Simulation summary

When Zn2P2S6 [C2/m] is calculated with r2SCAN meta-GGA, the mass density is 3.08 g/cm³, the energy relative to competing phases is 11 meV/atom and the crystal binding energy relative to isolated atoms is 3.27 eV/atom. In the lab, it shows a density of 3.207 g/cm³ (monoclinic, calculated from X-ray cell).
We ran r2SCAN meta-GGA on tetragonal Ti-Rh compound Ti<sub>2</sub>Rh [I4/mmm] and found that its mean atomic volume is 15 A^3/atom.
When monoclinic lithium silver ruthenium fluoride (LiAgRuF<sub>6</sub>) [C2/c] is calculated with r2SCAN meta-GGA, the E<sub>form</sub> is -2.1 eV/atom.
When cubic Ni-Mn-Al compound Ni<sub>2</sub>MnAl [Fm-3m] is calculated with r2SCAN meta-GGA, the magnetization M is 1.2 μB/atom.
When triclinic LiNi(PO<sub>4</sub>)F [P-1] is calculated with r2SCAN meta-GGA, the mean atomic volume is 10 A^3/atom.
When tetragonal Sr<sub>2</sub>Mn<sub>2</sub>OSe<sub>2</sub>F<sub>2</sub> [I4/mmm] is calculated with r2SCAN meta-GGA, the mean atomic volume is 18 A^3/atom.
We ran r2SCAN+rVV10 on trigonal MgIn<sub>2</sub>Te<sub>2</sub>I<sub>2</sub> [P3m1] and found that its magnetization M is 0.0 μB/atom.
When rhombohedral Li-Pt-Sn compound Li<sub>6</sub>Pt<sub>3</sub>Sn [R3m] is calculated with r2SCAN meta-GGA, the mass density is 8.47 g/cm³, the energy relative to competing phases is 26 meV/atom, the crystal binding energy relative to isolated atoms is 3.56 eV/atom and the Fermi-level density of states is 0.30 per eV per atom.